formula	space group	system	method	remark	net spin within the atom's Voronoi cell [electrons]
polar orthorhombic HfO2	Pca2_1	(La_Hf–H_i) defect complex, charge -1, spin 1/2, about C1 symmetry, nucleus: Hf with 7 O at 2.00 to 2.29 Å and 1 H at 2.21 Å, 2.21 Å from the atom with the most spin	DD-PBE0 on HSE06 geometries	this charge is never the stable one; the electron may be partly the host's own	0.045